HSE06 run on Tl₂MnSnSe₄ [#121] finished: computed min. direct gap = 1.04 eV